r2SCAN+rVV10 gives ordered Cs₀.₅K₀.₅YbBi (P4mm) a heat of formation of -0.80 eV atom⁻¹.

r2SCAN+rVV10 gives KBa₄Cl₁₀ (C2/m) a heat of formation of -2.68 eV atom⁻¹.

r2SCAN+U predicts that Rb₃Ac₃PuO₈ (R3̄m) has a heat of formation of -2.95 eV atom⁻¹.

DFT-r2SCAN gives Ba3CaZn8 (P3m1) a heat of formation of -0.18 eV atom⁻¹.